| Formula | System | Functional | Remark | Binding energy (positive if bound) relative to interstitial F 4.1 Å into the amorphous HfO2 (Fermi level at the VBM of amorphous InGaZn4O7) [eV] | Binding energy (positive if bound) relative to interstitial F 4.1 Å into the amorphous HfO2 (Fermi level at mid-gap of amorphous InGaZn4O7) [eV] | Binding energy (positive if bound) relative to interstitial F 4.1 Å into the amorphous HfO2 (Fermi level at the CBM of amorphous InGaZn4O7) [eV] |
|---|---|---|---|---|---|---|
| an O vacancy with added F near the interface of amorphous HfO2 on amorphous InGaZn4O7 | 0.2 Å into the amorphous HfO2 from interface 1 | r²SCAN | one site in one model; the defect moves or rebonds away from this site; a lower structure may be missing; not checked against measurements | -1.84 | -0.70 | -0.70 |